Crystal  Method  Remark  Result
amorphous Sb50Ga12Te38  r²SCAN+rVV10  a learned potential made the glass; this method failed its lab check; its conductivities tend to be low  κ_AF(100 K) 0.143 W m-1 K-1; κ_AF(150 K) 0.149 W m-1 K-1; κ_AF(200 K) 0.151 W m-1 K-1; κ_AF(250 K) 0.152 W m-1 K-1; κ_AF(400 K) 0.153 W m-1 K-1; κ_AF(500 K) 0.153 W m-1 K-1
Ge0.05Sb0.27Se0.18S0.5 glass  r²SCAN+rVV10  a learned potential made the glass; this method failed its lab check; its conductivities tend to be low  κ_AF(600 K) 0.176 W m-1 K-1
amorphous Si40Al31Hf29 oxynitride with 10% N  r²SCAN+rVV10  a learned potential made the glass; this method failed its lab check; its conductivities tend to be low  κ_AF(100 K) 0.352 W m-1 K-1; κ_AF(150 K) 0.498 W m-1 K-1; κ_AF(200 K) 0.608 W m-1 K-1; κ_AF(250 K) 0.690 W m-1 K-1; κ_AF(400 K) 0.836 W m-1 K-1; κ_AF(500 K) 0.887 W m-1 K-1
In0.38Sn0.35Zn0.27O1.54 glass  r²SCAN+rVV10  a learned potential made the glass; this method failed its lab check; its conductivities tend to be low  κ_AF(100 K) 0.451 W m-1 K-1; κ_AF(150 K) 0.593 W m-1 K-1; κ_AF(200 K) 0.691 W m-1 K-1; κ_AF(250 K) 0.759 W m-1 K-1; κ_AF(400 K) 0.862 W m-1 K-1; κ_AF(500 K) 0.893 W m-1 K-1
Sn0.51Zn0.29Zr0.11In0.09O1.665 glass  r²SCAN+rVV10  a learned potential made the glass; this method failed its lab check; its conductivities tend to be low  κ_AF(100 K) 0.455 W m-1 K-1; κ_AF(150 K) 0.610 W m-1 K-1; κ_AF(200 K) 0.717 W m-1 K-1; κ_AF(250 K) 0.792 W m-1 K-1; κ_AF(400 K) 0.908 W m-1 K-1; κ_AF(500 K) 0.943 W m-1 K-1
Nb0.58Si0.35Ti0.07O2.29 glass  r²SCAN+rVV10  a learned potential made the glass; this method failed its lab check; its conductivities tend to be low  κ_AF(100 K) 0.377 W m-1 K-1; κ_AF(150 K) 0.507 W m-1 K-1; κ_AF(200 K) 0.598 W m-1 K-1; κ_AF(250 K) 0.666 W m-1 K-1; κ_AF(400 K) 0.788 W m-1 K-1; κ_AF(500 K) 0.831 W m-1 K-1
Zn0.52Ga0.38Si0.1O1.29 glass  r²SCAN+rVV10  a learned potential made the glass; this method failed its lab check; its conductivities tend to be low  κ_AF(600 K) 0.834 W m-1 K-1
Ge0.08Se0.61S0.31 glass  r²SCAN+rVV10  a learned potential made the glass; this method failed its lab check; its conductivities tend to be low  κ_AF(100 K) 0.120 W m-1 K-1; κ_AF(150 K) 0.125 W m-1 K-1; κ_AF(200 K) 0.127 W m-1 K-1; κ_AF(250 K) 0.128 W m-1 K-1; κ_AF(400 K) 0.130 W m-1 K-1; κ_AF(500 K) 0.130 W m-1 K-1
Ta0.45Te0.55O2.225 glass  r²SCAN+rVV10  a learned potential made the glass; this method failed its lab check; its conductivities tend to be low  κ_AF(100 K) 0.300 W m-1 K-1; κ_AF(150 K) 0.395 W m-1 K-1; κ_AF(200 K) 0.462 W m-1 K-1; κ_AF(250 K) 0.510 W m-1 K-1; κ_AF(400 K) 0.592 W m-1 K-1; κ_AF(500 K) 0.619 W m-1 K-1
Ge0.08Te0.09S0.83 glass  r²SCAN+rVV10  a learned potential made the glass; this method failed its lab check; its conductivities tend to be low  κ_AF(600 K) 0.155 W m-1 K-1
Ga0.5Zn0.5O1.25 glass  r²SCAN+rVV10  a learned potential made the glass; this method failed its lab check; its conductivities tend to be low  κ_AF(600 K) 0.896 W m-1 K-1
SiAlOxNy glass (Si:Al = 56:44, O:N = 91:9)  r²SCAN+rVV10  a learned potential made the glass; this method failed its lab check; its conductivities tend to be low  κ_AF(100 K) 0.460 W m-1 K-1; κ_AF(150 K) 0.682 W m-1 K-1; κ_AF(200 K) 0.842 W m-1 K-1; κ_AF(250 K) 0.960 W m-1 K-1; κ_AF(400 K) 1.16 W m-1 K-1; κ_AF(500 K) 1.23 W m-1 K-1
SiO2–CaO–MgO–Na2O–Li2O glass (57.5 mol% SiO2, 18.3 mol% CaO, 9.9 mol% MgO, 11 mol% Na2O, 3.3 mol% Li2O)  r²SCAN+rVV10  a learned potential made the glass; this method failed its lab check; its conductivities tend to be low  κ_AF(600 K) 0.965 W m-1 K-1
Ga0.5In0.31W0.19O1.785 glass  r²SCAN+rVV10  a learned potential made the glass; this method failed its lab check; its conductivities tend to be low  κ_AF(100 K) 0.401 W m-1 K-1; κ_AF(150 K) 0.519 W m-1 K-1; κ_AF(200 K) 0.597 W m-1 K-1; κ_AF(250 K) 0.650 W m-1 K-1; κ_AF(400 K) 0.737 W m-1 K-1; κ_AF(500 K) 0.765 W m-1 K-1
Al0.41Si0.35Ba0.24O1.555 glass  r²SCAN+rVV10  a learned potential made the glass; this method failed its lab check; its conductivities tend to be low  κ_AF(100 K) 0.349 W m-1 K-1; κ_AF(150 K) 0.479 W m-1 K-1; κ_AF(200 K) 0.569 W m-1 K-1; κ_AF(250 K) 0.634 W m-1 K-1; κ_AF(400 K) 0.746 W m-1 K-1; κ_AF(500 K) 0.785 W m-1 K-1
In0.77Sn0.18Zr0.05O1.615 glass  r²SCAN+rVV10  a learned potential made the glass; this method failed its lab check; its conductivities tend to be low  κ_AF(100 K) 0.453 W m-1 K-1; κ_AF(150 K) 0.597 W m-1 K-1; κ_AF(200 K) 0.696 W m-1 K-1; κ_AF(250 K) 0.764 W m-1 K-1; κ_AF(400 K) 0.868 W m-1 K-1; κ_AF(500 K) 0.898 W m-1 K-1
Ge0.28As0.27Te0.26S0.19 glass  r²SCAN+rVV10  a learned potential made the glass; this method failed its lab check; its conductivities tend to be low  κ_AF(600 K) 0.152 W m-1 K-1
amorphous Ti60Zr25Al15 oxide  r²SCAN+rVV10  a learned potential made the glass; this method failed its lab check; its conductivities tend to be low  κ_AF(100 K) 0.502 W m-1 K-1; κ_AF(150 K) 0.748 W m-1 K-1; κ_AF(200 K) 0.931 W m-1 K-1; κ_AF(250 K) 1.06 W m-1 K-1; κ_AF(400 K) 1.28 W m-1 K-1; κ_AF(500 K) 1.35 W m-1 K-1
Si0.2As0.44Se0.36 glass  r²SCAN+rVV10  a learned potential made the glass; this method failed its lab check; its conductivities tend to be low  κ_AF(100 K) 0.126 W m-1 K-1; κ_AF(150 K) 0.135 W m-1 K-1; κ_AF(200 K) 0.140 W m-1 K-1; κ_AF(250 K) 0.142 W m-1 K-1; κ_AF(400 K) 0.146 W m-1 K-1; κ_AF(500 K) 0.147 W m-1 K-1
SiLaOxNy glass (Si:La = 81:19, O:N = 84:16)  r²SCAN+rVV10  a learned potential made the glass; this method failed its lab check; its conductivities tend to be low  κ_AF(600 K) 0.934 W m-1 K-1
In0.1Ge0.21Sb0.29Se0.4 glass  r²SCAN+rVV10  a learned potential made the glass; this method failed its lab check; its conductivities tend to be low  κ_AF(600 K) 0.178 W m-1 K-1
amorphous Si68Ca32 oxynitride with 23% N  r²SCAN+rVV10  a learned potential made the glass; this method failed its lab check; its conductivities tend to be low  κ_AF(100 K) 0.447 W m-1 K-1; κ_AF(150 K) 0.623 W m-1 K-1; κ_AF(200 K) 0.743 W m-1 K-1; κ_AF(250 K) 0.828 W m-1 K-1; κ_AF(400 K) 0.974 W m-1 K-1; κ_AF(500 K) 1.03 W m-1 K-1
Si0.1As0.05Te0.5S0.35 glass  r²SCAN+rVV10  a learned potential made the glass; the alloy has partly unmixed; this method failed its lab check; its conductivities tend to be low  κ_AF(600 K) 0.139 W m-1 K-1
C-H glass (49 at.% H, balance C, mass density 1.536 g cm⁻³)  r²SCAN+rVV10  a learned potential made the glass; this method failed its lab check; its conductivities tend to be low  κ_AF(100 K) 0.318 W m-1 K-1; κ_AF(150 K) 0.446 W m-1 K-1; κ_AF(200 K) 0.545 W m-1 K-1; κ_AF(250 K) 0.625 W m-1 K-1; κ_AF(400 K) 0.788 W m-1 K-1; κ_AF(500 K) 0.856 W m-1 K-1
Ge0.21Si0.4Te0.39 glass  r²SCAN+rVV10  a learned potential made the glass; this method failed its lab check; its conductivities tend to be low  κ_AF(600 K) 0.166 W m-1 K-1
amorphous La62Hf38 oxide  r²SCAN+rVV10  a learned potential made the glass; this method failed its lab check; its conductivities tend to be low  κ_AF(100 K) 0.415 W m-1 K-1; κ_AF(150 K) 0.548 W m-1 K-1; κ_AF(200 K) 0.639 W m-1 K-1; κ_AF(250 K) 0.699 W m-1 K-1; κ_AF(400 K) 0.789 W m-1 K-1; κ_AF(500 K) 0.815 W m-1 K-1
Ge0.49Sb0.18Se0.33 glass  r²SCAN+rVV10  a learned potential made the glass; this method failed its lab check; its conductivities tend to be low  κ_AF(600 K) 0.206 W m-1 K-1
Zn0.55Sn0.21Ga0.13Al0.11O1.33 glass  r²SCAN+rVV10  a learned potential made the glass; this method failed its lab check; its conductivities tend to be low  κ_AF(100 K) 0.443 W m-1 K-1; κ_AF(150 K) 0.583 W m-1 K-1; κ_AF(200 K) 0.679 W m-1 K-1; κ_AF(250 K) 0.746 W m-1 K-1; κ_AF(400 K) 0.850 W m-1 K-1; κ_AF(500 K) 0.881 W m-1 K-1
SiOxNy glass (O:N = 50:50)  r²SCAN+rVV10  a learned potential made the glass; this method failed its lab check; its conductivities tend to be low  κ_AF(600 K) 1.43 W m-1 K-1
Si0.29Se0.71 glass  r²SCAN+rVV10  a learned potential made the glass; this method failed its lab check; its conductivities tend to be low  κ_AF(100 K) 0.123 W m-1 K-1; κ_AF(150 K) 0.137 W m-1 K-1; κ_AF(200 K) 0.146 W m-1 K-1; κ_AF(250 K) 0.152 W m-1 K-1; κ_AF(400 K) 0.160 W m-1 K-1; κ_AF(500 K) 0.162 W m-1 K-1
SiYAlOxNy glass (Si:Y:Al = 85:9:6, O:N = 63:37)  r²SCAN+rVV10  a learned potential made the glass; this method failed its lab check; its conductivities tend to be low  κ_AF(600 K) 1.25 W m-1 K-1
amorphous Ge48Si12Se40  r²SCAN+rVV10  a learned potential made the glass; this method failed its lab check; its conductivities tend to be low  κ_AF(100 K) 0.206 W m-1 K-1; κ_AF(150 K) 0.224 W m-1 K-1; κ_AF(200 K) 0.232 W m-1 K-1; κ_AF(250 K) 0.236 W m-1 K-1; κ_AF(400 K) 0.241 W m-1 K-1; κ_AF(500 K) 0.242 W m-1 K-1